Task: estimate the GGA-PBEsol result for a Cu dopant on a Cd site in tetragonal ordered Mg0.25Cd0.25Hg0.5Se [No. 121] (1 in every 4 substituted).
Answer: calculated electronic gap between occupied and empty levels 0.000 eV and calculated largest energy gap near the Fermi level 0.214 eV

Q: What does GGA-PBEsol give for an As dopant on an O site (site 6 of 8) in triclinic LaTiNO2 [No. 1] (12.5% As doping)?
A: The calculated electronic gap between occupied and empty levels is 0.000 eV.

Task: estimate the r²SCAN result for a neutral missing vanadium atom in monoclinic VNbO4 [No. 15] (simulation box of 24 atoms).
Answer: calculated electronic gap between occupied and empty levels 0.571 eV

Q: What does LDA give for orthorhombic Ga6AlSb7 [No. 44]?
A: The calculated electronic gap between occupied and empty levels is 0.024 eV.

Q: What does TPSSh give for Mn substituting for Mo in beta-MoSi2 [P6222] (1 in 9) (remark: doubtful: the moment doesn't fit the electron count, so bands are partly filled on this k-mesh)?
A: The calculated electronic gap between occupied and empty levels is 0.000 eV, the net spin magnetic moment per cell is 1.25 Bohr magnetons and the maximum site-projected spin moment is 1.706 Bohr magnetons.

Task: estimate the mBEEF result for a Pb dopant on a Sn site in trigonal Hf3Sn2S2Se8 [No. 164] (1 in every 6 substituted).
Answer: calculated electronic gap between occupied and empty levels 0.264 eV

Task: estimate the HISS result for monoclinic Cs2IrF2Br4 [No. 12].
Answer: calculated electronic gap between occupied and empty levels 2.664 eV and maximum site-projected spin moment 0.638 Bohr magnetons

Q: What does HSE06 give for a Mn dopant on an In site (site 2 of 2) in monoclinic indium orthovanadate [No. 12] (1 in every 4 substituted)?
A: The calculated electronic gap between occupied and empty levels is 2.515 eV, the net spin magnetic moment per cell is 4 Bohr magnetons and the maximum site-projected spin moment is 3.540 Bohr magnetons.

Task: estimate the HSE06 result for SnTaO3 [C2].
Answer: calculated electronic gap between occupied and empty levels 0.100 eV

Task: estimate the HSEsol result for trigonal Cd3Hg3S5Te [No. 156] (remark: doubtful: the run may have ended in a false, metastable or unconverged electronic or spin state).
Answer: calculated electronic gap between occupied and empty levels 0.083 eV

Q: What does r²SCAN50 give for a P dopant on an O site (site 6 of 6) in triclinic ordered SrHf0.75Zr0.25O3 [No. 2] (1 in every 24 substituted)?
A: The calculated electronic gap between occupied and empty levels is 4.514 eV, the net spin magnetic moment per cell is 1 Bohr magnetons and the maximum site-projected spin moment is 0.515 Bohr magnetons.

Q: What does r²SCAN+D3(BJ) give for Hf substituting for Mo in 2H-MoS2 [P63/mmc] (25% Hf)?
A: The calculated electronic gap between occupied and empty levels is 0.000 eV.

Q: What does HSE06+D3(BJ) give for a Te dopant on a Cl site (site 3 of 6) in triclinic iron trichloride [No. 1] (1 in every 24 substituted)?
A: The calculated electronic gap between occupied and empty levels is 1.016 eV, the net spin magnetic moment per cell is 1 Bohr magnetons and the maximum site-projected spin moment is 3.970 Bohr magnetons.

Q: What does HSE06 give for a neutral Rb vacancy (12-fold site) in Rb3NiO2 [P41212] (24-atom cell)?
A: The calculated electronic gap between occupied and empty levels is 0.567 eV, the net spin magnetic moment per cell is 5 Bohr magnetons and the maximum site-projected spin moment is 1.448 Bohr magnetons.

Q: What does HSE06 give for monoclinic AgFeZr2F11 [No. 12]?
A: The calculated electronic gap between occupied and empty levels is 3.743 eV and the maximum site-projected spin moment is 3.610 Bohr magnetons.

Task: estimate the HISS result for a vanadium dopant on a Ge site in tetragonal hafnium germanate [No. 88] (1 in every 4 substituted).
Answer: calculated electronic gap between occupied and empty levels 4.200 eV, net spin magnetic moment per cell 1 Bohr magnetons and maximum site-projected spin moment 0.808 Bohr magnetons

Task: estimate the GGA-PBEsol result for a Cu dopant on a Pd site in orthorhombic Ba5Pd2Sn [No. 69] (1 in every 8 substituted).
Answer: calculated electronic gap between occupied and empty levels 0.000 eV

Task: estimate the GGA-PBEsol result for Ga2AlB2As5 [R3m].
Answer: calculated electronic gap between occupied and empty levels 0.134 eV and calculated largest energy gap near the Fermi level 0.351 eV

Task: estimate the rVV10 result for CdIn7Se8 [Cm] (far pair).
Answer: calculated electronic gap between occupied and empty levels 0.000 eV

Q: What does HSE06 give for a Hg dopant on a Tl site in monoclinic Cs2TlAs [No. 11] (25% Hg doping) (remark: doubtful: a missing or small moment may come from starting with too little spin, or none)?
A: The calculated electronic gap between occupied and empty levels is 0.000 eV, the net spin magnetic moment per cell is 0.000 Bohr magnetons and the maximum site-projected spin moment is 0.000 Bohr magnetons.

Q: What does HSE06 give for a neutral Cr-on-S antisite defect (next to 2 Cr, 1 Ga and 1 Mn) in rhombohedral Mn2Cr3GaS8 [No. 166] (simulation box of 28 atoms)?
A: The calculated electronic gap between occupied and empty levels is 0.177 eV, the net spin magnetic moment per cell is 4 Bohr magnetons, the maximum site-projected spin moment is 4.340 Bohr magnetons and the calculated largest energy gap near the Fermi level is 0.325 eV.

Q: What does SOGGA give for a S dopant on a Se site in a sheet of cobalt monoselenide (1 in every 18 substituted)?
A: The calculated electronic gap between occupied and empty levels is 0.000 eV.

Q: What does SCAN0 give for orthorhombic Sr8Sn4PO15 [No. 35]?
A: The calculated electronic gap between occupied and empty levels is 1.867 eV and the maximum site-projected spin moment is 0.382 Bohr magnetons.

Q: What does DD-RSH-CAM give for an Y dopant on a Sn site in orthorhombic dicalcium stannate [No. 55] (1 in every 4 substituted) (remark: doubtful: the step to a band edge, which was taken from another method's bands, may not hold here)?
A: The calculated electronic gap between occupied and empty levels is 1.995 eV.